rev-vdW-DF2 predicts that ordered Sn0.5Ge1.5O3 in R3, #146 has a calculated energy gap of 2.9 eV. PBEsol predicts that Mg15Rh3CuHg2 in C2/m, #12 has a calculated energy gap of 0.0 eV. LDA gives ScIn2N3 (010) in Immm, #71 (7.0 Å film) a calculated energy gap of 0.6 eV. LDA predicts that PdCuAsO in P4/nmm has a calculated energy gap of 0.0 eV. HSE06 gives Cd4SSe3 in C2/m a calculated energy gap of 0.4 eV. GAM gives a (001) film of NiPt (about 8 Å thick) a calculated energy gap of 0.0 eV. r²SCAN predicts that a (001) film of Pt6Cu5Sb (about 12 Å thick (on the ordered crystal's own axes), with Ni for the outermost Cu) has a calculated energy gap of 0.0 eV. PBEsol predicts that Cu7In6 in R-3m, #166 has a calculated energy gap of 0.0 eV. HSEsol gives the (11-20) surface of AgAlSe2 in P3m1 (5.6 Å film) (remark: doubtful: the cells may differ in a second way, such as a distortion that only some of them made, so their differences needn't come from the stated change) a calculated energy gap of 2.5 eV. In experiments on bulk AgAlSe2 (chalcopyrite, I-42d), the band gap is 2.55 eV. HSE06 predicts that CaSn2Ge2O9 in C2, #5 has a calculated energy gap of 4.1 eV. r2SCAN+rVV10 predicts that the (010) surface of Fe2P2O7 in C2/m (4.0 Å film) has a calculated energy gap of 1.0 eV. BLYP predicts that Zr3Co2Sn3 in P-62m has a calculated energy gap of 0.0 eV. optB88-vdW predicts that Ga3AlNP3 in Cm has a calculated energy gap of 0.0 eV. PBEsol predicts that the (110) surface of Pt3Ni in Pmmm (4.4 Å film) has a calculated energy gap of 0.0 eV. TM gives CoNi4 (110) in I4/m, #87 (11.6 Å film) a calculated energy gap of 0.0 eV. HSE06 predicts that Nb4ZnSnC2 (11-20) in P-6m2, #187 (7.9 Å film) has a calculated energy gap of 0.0 eV. HSE12 gives RbNa2Au3Sb2 in R-3m, #166 a calculated energy gap of 0.9 eV. HSE06 predicts that TaMoRh8 in Cmmm, #65 has a calculated energy gap of 0.0 eV. HSE06 gives ordered Ga0.2Al0.8Sb (100) in I-4m2, #119 (6.5 Å film) a calculated energy gap of 0.6 eV. When Ga0.2Al0.8Sb (alloy, F-43m) is measured, the band gap is 1.49 eV (300 K, cast ingot, p-type 8.6e17 to 2.8e18 cm-3, optical). HISS predicts that ScZrPSe in R3m has a calculated energy gap of 0.0 eV. HSE06 gives MgLa2ZrO6 in P2_1/c, #14 a calculated energy gap of 6.0 eV. HISS gives RbAgS3 (001) in C2/c, #15 (3.5 Å film) a calculated energy gap of 3.6 eV. HSE06 gives the (001) surface of La6ZnGa5 in Immm (7.9 Å film) a calculated energy gap of 0.0 eV. HSE06 gives a (100) film of CaMgSb2 (about 9 Å thick ({100} on the underlying tetragonal axes)) a calculated energy gap of 0.4 eV.